Within WC, Mg3ZnS2Se2 [Fmm2] (remark: doubtful: it includes the strain energy of another functional's geometry) is found to have a formation energy referenced to the P-4m2 phases of Zn2SSe and Mg2SSe of 9.559 meV/atom.